Simulation summary

DFT (LDA) predicts that NpSi3 (space group P4/mmm) has a net spin moment of 0.00 μB per atom.